First-principles data

Compound, Case, Theory, Remark, Result
Si(100)-(2×1)-H phase with all dimers doubly occupied as H–Si–Si–H, "cell's unreacted Si-H bonds (7, held in place) around the step Si-H* + HfCl4 → Si-HfCl3* + HCl, cell area 1.2 nm²", PBEsol Born charges, "not checked against measurements; the product may have lower forms; rough, from few k-points", total integrated IR intensity of their stretching bands after the step (out-of-plane polarization) 50 km/mol
amorphous SiO2 with 4.1 OH per nm², "cell's unreacted O-H bonds (4, held in place) around the step O-H* + SiCl4 → O-SiCl3* + HCl, 1.5 nm² cell", PBEsol Born charges, "not checked against measurements; one small patch, and a learned potential made the glass; rough, from few k-points", total integrated IR intensity of their stretching bands before the step (out-of-plane polarization) 34 km/mol
H-terminated Ge(110) (apart from the reaction site), "cell's unreacted Ge-H bonds (9, held in place) around the step PH3(g) → PH2* + H* (at two bonded surface atoms (bare Ge and bare Ge)), cell area 1.4 nm²", PBEsol Born charges, "not checked against measurements; rough, from few k-points", total integrated IR intensity of their stretching bands before the step (out-of-plane polarization) 135 km/mol